{"formula": "amorphous InGaZnO4 of low density (5.24 g/cm³)", "case": "Ga atom (bonded to 4 O; 3.94 Å from the defect) at an O vacancy holding two H (charge 0; as two H on metals; the missing O was bonded to 2 Ga and 1 Zn; nearest metals Ga at 1.7 Å, Ga at 1.9 Å, Zn at 3.4 Å, In at 3.9 Å and Ga at 4.1 Å)", "xc": "HSE06 on r2SCAN geometries", "remark": "such values missed their lab check; a learned potential made the glass", "quadrupole interaction constant C_Q of the ⁷¹Ga nucleus [MHz]": -14.2}
{"formula": "a-InGaZnO (In:Ga:Zn = 1:3:2)", "case": "Ga atom (bonded to 4 O at 1.81 to 1.91 Å), defect-free quenched configuration #4", "xc": "HSE06 on r2SCAN geometries", "remark": "such values missed their lab check; a learned potential made the glass; the sign means little, as η is near 1", "quadrupole interaction constant C_Q of the ⁷¹Ga nucleus [MHz]": -15.5}
{"formula": "a-InGaZnO (In:Ga:Zn = 3:2:1)", "case": "Ga atom (bonded to 4 O; 3.38 Å from the defect) at interstitial H (charge +1; as a hydroxyl; nearest metals Ga at 2.4 Å, Ga at 2.7 Å, In at 2.8 Å, Ga at 3.1 Å and Ga at 3.4 Å)", "xc": "HSE06 on r2SCAN geometries", "remark": "such values missed their lab check; a learned potential made the glass", "quadrupole interaction constant C_Q of the ⁷¹Ga nucleus [MHz]": 15.2}
{"formula": "a-InGaZnO (In:Ga:Zn = 1:3:6)", "case": "Ga atom (bonded to 4 O at 1.84 to 1.91 Å) (the higher in coupling of 2 such), defect-free quenched configuration #3", "xc": "LAK on r2SCAN geometries", "remark": "such values missed their lab check; a learned potential made the glass", "quadrupole interaction constant C_Q of the ⁷¹Ga nucleus [MHz]": 12.1}
{"formula": "non-crystalline Ga-Zn oxide of metal composition Ga:Zn = 1:5", "case": "Ga atom (bonded to 4 O; 3.33 Å from the defect) at interstitial H (charge -1; as a hydroxyl; nearest metals Zn at 2.5 Å, Zn at 2.6 Å, Zn at 2.7 Å, Zn at 3.0 Å and Zn at 3.0 Å)", "xc": "r²SCAN", "remark": "such values missed their lab check; a learned potential made the glass; it may ionize in a larger cell; metals trap two of the electrons, and in HSE06 such forms are almost never as stable as charge +1", "quadrupole interaction constant C_Q of the ⁷¹Ga nucleus [MHz]": 13.5, "asymmetry parameter of the nuclear quadrupole interaction": 0.89}
{"formula": "Ga2O3 in the amorphous phase", "case": "Ga atom (bonded to 4 O; 3.71 Å from the defect) at an O vacancy (charge +2; the missing O was bonded to 3 Ga; nearest metals Ga at 2.0 Å, Ga at 2.1 Å, Ga at 2.7 Å, Ga at 3.0 Å and Ga at 3.0 Å)", "xc": "HSE06 on r2SCAN geometries", "remark": "such values missed their lab check; a learned potential made the glass", "quadrupole interaction constant C_Q of the ⁷¹Ga nucleus [MHz]": 17.3}
{"formula": "a-InGaZnO (In:Ga:Zn = 2:1:2)", "case": "Ga atom (bonded to 5 O at 1.88 to 2.11 Å), defect-free quenched configuration #3", "xc": "HSE06 on r2SCAN geometries", "remark": "such values missed their lab check; a learned potential made the glass; the sign means little, as η is near 1", "quadrupole interaction constant C_Q of the ⁷¹Ga nucleus [MHz]": -3.7}
{"formula": "a-InGaZnO (In:Ga:Zn = 3:1:2)", "case": "Ga atom (bonded to 4 O; 3.46 Å from the defect) at an O vacancy holding one H (charge +1; as H on metal; the missing O was bonded to 3 In; nearest metals In at 2.0 Å, In at 2.0 Å, In at 2.2 Å, Ga at 3.5 Å and Zn at 3.7 Å)", "xc": "LAK on r2SCAN geometries", "remark": "such values missed their lab check; a learned potential made the glass", "quadrupole interaction constant C_Q of the ⁷¹Ga nucleus [MHz]": -12.5}
{"formula": "amorphous In-Ga-Zn oxide (In:Ga:Zn = 1:2:1)", "case": "Ga atom (bonded to 4 O; 2.82 Å from the defect) at interstitial H (charge -1; as H on metal; nearest metals Zn at 1.7 Å, Ga at 1.9 Å, Ga at 2.5 Å, Ga at 2.8 Å and Zn at 3.1 Å)", "xc": "LAK on r2SCAN geometries", "remark": "such values missed their lab check; a learned potential made the glass; usually not the lowest form at this charge; includes a lasting rearrangement of the glass; the sign means little, as η is near 1", "quadrupole interaction constant C_Q of the ⁷¹Ga nucleus [MHz]": 13.2}
{"formula": "a-InGaZnO (In:Ga:Zn = 2:3:1)", "case": "Ga atom (bonded to 5 O; 2.43 Å from the defect) at an O vacancy holding two H (charge +2; as one H on metal and a hydroxyl; the missing O was bonded to 1 In and 2 Ga; nearest metals Ga at 2.0 Å, In at 2.0 Å, Ga at 2.5 Å, Zn at 3.5 Å and Ga at 3.5 Å)", "xc": "r²SCAN", "remark": "such values missed their lab check; a learned potential made the glass", "quadrupole interaction constant C_Q of the ⁷¹Ga nucleus [MHz]": 17.5, "asymmetry parameter of the nuclear quadrupole interaction": 0.84}
{"formula": "non-crystalline In-Ga oxide of metal composition In:Ga = 1:1", "case": "Ga atom (neighbours O at 1.89, 1.93, 1.95, 2.07 and 2.31 Å; H at 1.70 Å; nearest metal In at 3.21 Å; 1.7 Å from the defect) at interstitial H (charge -1; as H on metal; nearest metals Ga at 1.7 Å, In at 2.0 Å, Ga at 2.7 Å, In at 3.3 Å and In at 3.3 Å)", "xc": "r²SCAN", "remark": "such values missed their lab check; a learned potential made the glass; usually not the lowest form at this charge; the sign means little, as η is near 1", "quadrupole interaction constant C_Q of the ⁷¹Ga nucleus [MHz]": -17.8, "asymmetry parameter of the nuclear quadrupole interaction": 0.91}
{"formula": "a-InGaZnO (In:Ga:Zn = 2:2:1)", "case": "Ga atom (neighbours O at 1.83, 1.86, 1.86 and 1.86 Å; nearest metal Zn at 2.87 Å; 2.44 Å from the defect) at interstitial H (charge +1; as a hydroxyl; nearest metals Ga at 2.4 Å, In at 2.5 Å, Zn at 2.8 Å, Ga at 2.9 Å and In at 3.4 Å)", "xc": "HSE06 on r2SCAN geometries", "remark": "such values missed their lab check; a learned potential made the glass", "quadrupole interaction constant C_Q of the ⁷¹Ga nucleus [MHz]": -13.1, "asymmetry parameter of the nuclear quadrupole interaction": 0.26}